According to DFT (PBEsol), Cu2SrN2 (P2/m, #10) (remark: without LO-TO splitting) has a highest zone-center phonon frequency of 696 cm-1. According to MACE-MPA-0 (machine-learned potential), PtFeGeSi (P21, #4) (remark: without LO-TO splitting) has a highest zone-center phonon frequency of 377 cm-1. At the DFT (PBEsol) level, Sc3Al2N5 (C2/m) (remark: without LO-TO splitting) shows a highest zone-center phonon frequency of 677 cm-1. According to DFT (PBEsol), ZnSnO3 (C2/m) (remark: without LO-TO splitting) has a highest zone-center phonon frequency of 680 cm-1. According to SevenNet-l3i5 (machine-learned potential), GaAuMg2Li4 (R3m, #160) (remark: without LO-TO splitting) has a highest zone-center phonon frequency of 330 cm-1. According to PET-MAD-S 1.6 (machine-learned potential), Zr2Ti3N5 (C2/m) (remark: without LO-TO splitting) has a highest zone-center phonon frequency of 588 cm-1. According to DFT (PBE), In4AuPt (R-3m, #166) (remark: without LO-TO splitting) has a highest zone-center phonon frequency of 133 cm-1. At the EAM (force field) level, CoNiCu2 (I-4m2) (remark: without LO-TO splitting) shows a highest zone-center phonon frequency of 301 cm-1. At the EAM (force field) level, Cu3Ni2 (C2/m, #12) (remark: without LO-TO splitting) shows a highest zone-center phonon frequency of 267 cm-1. According to PET-MAD-S 1.6 (machine-learned potential), SnCuAg2 (Pmn21, #31) (remark: without LO-TO splitting) has a highest zone-center phonon frequency of 170 cm-1. According to DFT (PBEsol), Ga2AlAs3 (Cmc21, #36) (remark: without LO-TO splitting) has a highest zone-center phonon frequency of 351 cm-1. According to DFT (PBEsol), Zn3CdMgSe5 (Imm2, #44) (remark: without LO-TO splitting) has a highest zone-center phonon frequency of 326 cm-1.